Computed values

Au3Sb2 [Ibam] / r2SCAN / formation energy 0.02 eV/atom
Ti3Pt2NiGe3 [Imm2] / r2SCAN+rVV10 / formation energy -0.88 eV/atom